First-principles data

the reactant complex of the gas-phase ligand exchange TiH3F + BH3 → TiH4 + BH2F, singlet | ωB97X-D3(BJ) | Ti-F bond length (bond that breaks during the reaction) 1.75 Å | Mayer bond order (MBO) of the Ti–F bond cleaved during the reaction 0.97 | B-H bond length (bond that breaks during the reaction) 1.27 Å | Mayer bond order (MBO) of the B–H bond cleaved during the reaction 0.68 | r_Ti–H (bond formed during the reaction) 1.93 Å | titanium-hydrogen bond order from Mayer analysis for the bond that the reaction forms 0.29
reactant-side complex (gas-phase protolysis, Ti(OH)F3 + H2O → Ti(OH)2F2 + HF), singlet | ωB97X-D3(BJ) | Ti-F bond length (bond that breaks during the reaction) 1.78 Å | Mayer bond order (MBO) of the Ti–F bond cleaved during the reaction 0.90 | H-O bond length (bond that breaks during the reaction) 0.97 Å | Mayer bond order (MBO) of the H–O bond cleaved during the reaction 0.96 | r_Ti–O (bond formed during the reaction) 2.29 Å | titanium-oxygen bond order from Mayer analysis for the bond that the reaction forms 0.33